Simulation summary

PBEsol+DMFT predicts that a neutral silicon vacancy (Vac_Si) (site 1 of 3) in VRu4Si3 (P4/mmm) (32-site supercell) has a max. long-lived d moment (PM state) of 0.269 Bohr magnetons and an instantaneous d-shell moment (maximum over sites) of 1.739 Bohr magnetons. PBEsol+DMFT gives Mn2Pt6Ni (Fmmm) (remark: not the ground state) a max. long-lived d moment (PM state) of 3.695 Bohr magnetons and an instantaneous d-shell moment (maximum over sites) of 3.843 Bohr magnetons.